Computed values

crystal; system; method; remark; segregation energy relative to an interstitial site in bulk NiSi (negative = favourable) [eV]
C in an interstitial site at the (110) twin boundary of MnP-structured NiSi; most stable interstitial site, one solute atom per 0.68 nm²; DFT (r2SCAN); not checked against measurements; -0.75